Computed values

When rhombohedral Al3As5BGa in R3m is calculated with HSEsol, the electron effective mass is 0.14 m₀. We ran rev-vdW-DF2 on a 2D slab of monoclinic GeS2Se2Sn in P2_1/m (2-layer) (remark: doubtful) and found that its electron effective mass is 0.31 m₀. When orthorhombic As6Cs2KRb in Fmm2 is calculated with HSE12, the electron effective mass is 1.20 m₀. When monoclinic Cu2LiS3SeTa in Cm is calculated with HSE06, the electron effective mass is 1.02 m₀. We ran HSE06 on monoclinic Ga2Ge2O7 in C2/m and found that its electron effective mass is 0.29 m₀. We ran HISS+SOC on rhombohedral Br6Li2RbSb in R-3 and found that its electron effective mass is 0.99 m₀. We ran TASK on trigonal BiSiTe3 in P-31m and found that its electron effective mass is 0.34 m₀. When cubic AlIrLiTa in F-43m is calculated with EV93, the electron effective mass is 0.36 m₀.